First-principles data

SnGeSiN4 (#6), In_{Sn} center (site 1 of 2), 1 in every 4 substituted | DFT-PBEsol | substitution energy: 1.5 eV
MgZn5S3Te3 (#6), Cu_{Zn} center (site 2 of 5), 1 in every 10 substituted | r²SCAN+rVV10 (remark: doubtful: it includes the strain energy of another functional's geometry) | substitution energy: 1.1 eV
TiIrO4 (Cmmm), In substituting for Ir, 1 in 4 | DFT-r2SCAN | substitution energy: -1.9 eV
diruthenium phosphide(111) slab (#225), film 15.8 angstroms in thickness | r²SCAN+rVV10 | density of states within about 0.2 eV of the Fermi level: 1.167 states/eV per atom
SiGeO4 (#20) | DFT-PBEsol | formation energy: -2.2 eV per atom
gallium nitride(10-10) slab, film 11.0 angstroms in thickness | DFT-PBE (remark: doubtful: it includes the strain energy of another functional's geometry) | surface energy: 1.7 J/m²
In4S5Se (#5), neutral Se_{S} center (site 1 of 3), 40 atoms per supercell | DFT-PBE (remark: doubtful: the k-points may have missed a band edge, or a crossing of bands) | calculated widest gap near the Fermi level: 0.221 eV | calculated gap between filled and empty levels: 0.221 eV
VNbO4 (#44), neutral Vac_{O} center (next to 1 Nb and 2 V), 24-atom simulation cell, with respect to the elemental phases | DFT-PBEsol | formation energy: 5.1 eV
germanium dioxide (#182) | DFT-PBE | density: 3.184 g/cm³ | mean distance to the nearest neighbour: 1.752 Å | lattice constant a: 5.210 Å | lattice constant c: 9.286 Å | mean distance from Ge to its 4 nearest neighbours: 1.759 Å; vs expt.: GeO2 (phase not stated): density 4.228 g/cm³ (298 K)
thallium fluoride-I, two-dimensional crystal, 2-layer-thick film | rev-vdW-DF2 | electron affinity: 2.6 eV
Al5P3Sb2 (Cm) | MS2 (remark: doubtful: it includes the strain energy of another functional's geometry) | formation energy: -0.5 eV per atom
BaPtSi3 (I4mm), (100) surface, 8.8 Å film | DFT (LDA) (remark: doubtful) | density of states within about 0.2 eV of the Fermi level: 0.388 states/eV per atom
CoSbS (P213), neutral S interstitial, 24-atom cell | DFT-PBE | largest shift of a host atom: 1.508 Å
ZrTiSi2(010) slab (#26), film 10.3 angstroms in thickness | DFT-PBEsol | mean distance to the nearest neighbour: 2.507 Å | distance between the film's outermost nuclei: 9.259 Å | shortest distance between two atoms: 2.375 Å
hcp Al (P63/mmc), (11-20) surface, 8.5 Å film | DFT-PBEsol | work function: 4.1 eV; vs expt.: Al (Fm-3m): work function 4.08 eV (approximate, electrode metal)
Bi3SbTe6 (#6) | r²SCAN0 | calculated band gap: 1.4 eV
face-centered cubic ruthenium(111) slab, film 10.9 angstroms in thickness | MACE-MPA-0 (machine-learned potential) | surface energy: 2.3 J/m²
LiFe6Ge4(0001) slab (#166), film 12.8 angstroms in thickness | DFT-PBEsol (remark: doubtful) | spin polarisation near the Fermi level: -37.59 %
Pd4Se(001) slab (#114), film 5.6 angstroms in thickness | DFT-PBEsol | work function: 4.9 eV
aluminum monoxycarbide(11-20) slab (#187), film 5.2 angstroms in thickness | HSEsol | calculated smallest direct gap: 3.434 eV
rock-salt CsCl (Fm-3m), (001) surface, 3.4 Å film | DFT-HSE06 | electron affinity: 1.0 eV
CoTi (#221) | DFT-PBEsol (remark: doubtful) | magnetic moment: 0.3 μB per atom
L10 NiCu (P4/mmm), (110) surface, 14.0 Å film | WC | density of states within about 0.2 eV of the Fermi level: 1.598 states/eV per atom
TiMo3N2 (Imm2), (010) surface, 8.4 Å film | PW91 (remark: doubtful: it includes the strain energy of another functional's geometry) | surface energy: 1.9 J/m²